Calculated properties

Calculations on MgOsF6 [R-3] with r2SCAN yield an Os quadrupolar coupling constant CQ (absolute value) of 944 MHz and a maximum osmium nuclear quadrupole resonance (NQR) frequency of 473 MHz. Calculations on hole carriers in Mg₅SrSb₄ [P3̄m1] with HSE06 with spin–orbit coupling yield a thermopower at 900 K for a doping level of 1e+18 cm⁻³ of 99 uV/K. Calculations on La4Bi2O9 [P1] with r2SCAN yield a 1D u_rms(La) at 298 K of 0.086 Å, a 1D u_rms(Bi) at 298 K of 0.097 Å and a 1D u_rms(O) at 298 K of 0.118 Å. Calculations on n-type conduction in Mo₂TeSe₂S [P3m1] with HSE06 with spin–orbit coupling yield a thermopower at 300 K for a doping level of 1e+18 cm⁻³ of 19 uV/K and a thermopower at 300 K for a doping level of 1e+21 cm⁻³ of -6 uV/K.